formula, space group, case, method, surface energy [J/m²]
Ag₃TaTe₂Se₂(1 0 0), No. 35, terminated by Te over half a plane of Ag and AgTaSe₂, r2SCAN+rVV10, 0.36
AgF, P63/mmc, "(10-11) surface, ending in half a plane of F over Ag", DFT (r2SCAN), 0.46
CaBiCuS₃(1 0 0), No. 11, terminated by Cu over S, DFT (r2SCAN), 0.45
Y3In5, Cmcm, "(110) surface, ending in In over Y", DFT (r2SCAN), 0.97
cubic Laves phase CaPd₂(1 0 0), -, terminated by half a plane of Pd over Ca, DFT (r2SCAN), 1.29
Zr₃Fe₂Si₃(0 2 1), No. 63, terminated by Zr over Si, DFT (r2SCAN), 2.16
TiMnSi₂(0 1 0), No. 55, terminated by half a plane of Mn over 2 Ti, DFT (r2SCAN), 2.07
Ba₂NCl(0001), No. 166, terminated by half a plane of Cl over Ba, r2SCAN+rVV10, 0.62
MgZn3S4, I-42m, "(102) surface, ending in MgZn3S4 over MgZn3S4", DFT (r2SCAN), 0.57
Sr8Al7, P213, "(100) surface, ending in Sr over Sr and 2 Sr", DFT (r2SCAN), 0.59
SbOF₃(0 0 1), No. 2, terminated by F over F, r2SCAN+rVV10, 0.28
K3HoV2O8, P-3m1, "(01-12) surface, ending in O over KO", DFT (r2SCAN), 0.52
CsDyCdTe₃(0 1 0), No. 63, terminated by half a plane of Cs over 2 Te, r2SCAN+rVV10, 0.29
WMo(1 0 0), No. 129, terminated by WMo over WMo, DFT (r2SCAN), 3.27
CaTa4O11, P6322, "(11-20) surface, ending in 2 O over half a plane of O, 2 Ta, 2 O, Ta and 2 O", DFT (r2SCAN), 1.09
Sr₃In₅(0 0 1), No. 63, terminated by half a plane of SrIn over Sr, DFT (r2SCAN), 0.75